Simulation summary

Task: estimate the SevenNet-0 (machine-learned potential) result for AlZnHf4C2 in P-6m2.
Answer: bulk modulus B0 124 GPa